MgMnGa4Se8 (magnesium manganese gallium selenide) (No. 81), (110) face, terminated by a half-occupied layer of Ga2Se4 over MgMnGa2Se4, from the bulk band edges by HSE06 hybrid DFT => EA 4.24 eV
sapphire (Al2O3), substitutional Ge on the Al site adjacent to substitutional Ge on the Al site by PBE0 (remark: some electrons of Ge_Al–Ge_Al(-4) may be the host's own; some electrons of Ge_Al(-3) may be the host's own) => association energy (positive if bound) for Ge_Al′′′ + Ge_Al′ → (Ge_Al-Ge_Al)′′′′ -0.48 eV
Cu2GaSe2S (No. 9), (010) face, terminated by GaSeS over Cu and, on the other side, terminated by CuSe over CuSe by r2SCAN meta-GGA => mean E_surf 0.48 J/m2, mean surface stress (fxx + fyy)/2 (tension positive) 0.3 N/m
Bi2GeO5 (No. 36), substitutional Cl on the O site, 8b site (0.1, 0.17, 0.41) by HSE06 hybrid DFT => (+1/-1) thermodynamic transition level above the valence band edge 2.73 eV, (+1/-1) thermodynamic transition level below the conduction band edge 1.06 eV